DFT results

PBE0-D3(BJ) predicts that the gas-phase reaction MoF → Mo + F has a Mo-F bond length to the leaving ligand in the reactant of 1.891 angstrom, a total WMBO to the leaving ligand of 0.79, a relaxed force constant of the cleaved bond, before cleavage of 363 N/m, a Bader charge of the leaving ligand in the reactant of -0.70 e and a De to unrelaxed fragments of 455 kJ mol⁻¹.
PBE0-D3(BJ) predicts that the gas-phase reaction MoFCl4 → MoCl4 + F has a Mo-F bond length to the leaving ligand in the reactant of 1.805 angstrom, a total WMBO to the leaving ligand of 0.86, a relaxed force constant of the cleaved bond, before cleavage of 441 N/m, a Bader charge of the leaving ligand in the reactant of -0.56 e and a De to unrelaxed fragments of 447 kJ mol⁻¹.